compound & symmetry & functional & volume [Å³ per atom] \\
\hline
La3Mg4Cu4 & Immm & r2SCAN & 22.6 \\
SrCa2Pt9 & R-3m & r2SCAN & 18.6 \\
tetragonal Mn$_{2}$WSi & P4/mmm & r2SCAN & 11.9 \\
NaBiPo2 & R-3m & r2SCAN+rVV10 & 34.6 \\
Ru2GaGe & P4/mmm & r2SCAN & 13.5 \\
orthorhombic ScMgAg$_{4}$ & Cmmm & r2SCAN & 18.2 \\
NaTl2InCl4 & P2/m & r2SCAN+rVV10 & 29.4 \\
tetragonal Ra$_{2}$FeWO$_{6}$ & I4/mmm & r2SCAN+U & 14.3 \\
triclinic KAg$_{2}$SnCl$_{8}$ & P-1 & r2SCAN+rVV10 & 25.6 \\
monoclinic Ca$_{2}$PbBr$_{6}$ & C2/m & r2SCAN+rVV10 & 33.3 \\
tetragonal VNi$_{15}$In$_{4}$ & P4/mmm & r2SCAN & 12.2 \\
tetragonal C$_{12}$H$_{10}$CdN$_{2}$O$_{4}$ & I4$_{1}$22 & r2SCAN+rVV10 & 10.2 \\
monoclinic Ba$_{3}$In$_{7}$Ga$_{4}$ & C2/m & r2SCAN & 27.4 \\
tetragonal Pd$_{5}$Cu$_{4}$Au & P4/mmm & r2SCAN & 13.8 \\
orthorhombic Rh$_{2}$Se & Cmcm & r2SCAN+rVV10 & 18.0 \\
orthorhombic La$_{8}$ZnIn$_{3}$ & Cmc2$_{1}$ & r2SCAN & 32.1 \\
tetragonal CdWSbO$_{6}$ & P4$_{2}$nm & r2SCAN+U & 12.2 \\
orthorhombic Y$_{3}$PdPt$_{2}$InSn$_{2}$ & Amm2 & r2SCAN & 21.6 \\
monoclinic Rb(NH$_{3}$)$_{2}$Te & C2/c & r2SCAN+rVV10 & 13.7 \\
monoclinic FrH$_{5}$I$_{2}$O$_{6}$F$_{4}$ & P2$_{1}$/c & r2SCAN & 14.1 \\
monoclinic NiPdNbTe$_{3}$ & P2$_{1}$/m & r2SCAN+rVV10 & 23.7 \\
tetragonal WRu$_{2}$Zn & P4/mmm & r2SCAN & 14.1 \\
CuMgP2O7 & P-1 & r2SCAN+U & 10.7 \\
monoclinic CsRbHfSe$_{3}$ & C2/c & r2SCAN+rVV10 & 35.2 \\